Calculated properties

[BLYP] zincblende CuI, (110) face, d_slab = 8.4 Å: surface energy = 0.07 J/m2
[r²SCAN+SOC] SnPb4SSe4 (space group C2/m), (110) face, d_slab = 8.1 Å (remark: doubtful: it includes the strain energy of another functional's geometry): surface energy = 0.33 J/m2
[WC] CsCl-type FeSi, (110) face, d_slab = 17.4 Å (remark: doubtful: it includes the strain energy of another functional's geometry): surface energy = 1.96 J/m2
[r²SCAN+SOC] Ir2Nb2Mg (space group P4/mbm), (100) face, d_slab = 15.3 Å: surface energy = 2.63 J/m2
[HSE06 hybrid DFT] In2Zn2O5 (space group R3m), (11-20) face, d_slab = 6.9 Å: surface energy = 0.88 J/m2
[r2SCAN meta-GGA] UNCl (space group P4/nmm), (100) face, d_slab = 3.8 Å (remark: doubtful: it includes the strain energy of another functional's geometry): surface energy = 0.45 J/m2
[DFT (PBEsol)] TaNbCo (space group Fmmm), (110) surface, 8.5 Å film: surface energy = 2.97 J/m2
[r2SCAN meta-GGA] Ir3Ti (space group P6_3/mmc), (10-11) face, d_slab = 9.6 Å: surface energy = 3.01 J/m2
[HSE06 hybrid DFT] PdRbCsSe2 (space group Imm2), (010) face, d_slab = 19.0 Å: surface energy = 0.39 J/m2
[r2SCAN meta-GGA] Pb3Au (space group I-42m), (110) face, d_slab = 8.5 Å (remark: doubtful: it includes the strain energy of another functional's geometry): surface energy = 0.45 J/m2
[r2SCAN meta-GGA] Rh2NiAl (space group Fm-3m), (110) surface, 8.3 Å film: surface energy = 2.14 J/m2
[DFT-LDA] Cs2AgCuO4 (space group Amm2), (010) surface, 13.0 Å film (remark: doubtful: it includes the strain energy of another functional's geometry): surface energy = 0.26 J/m2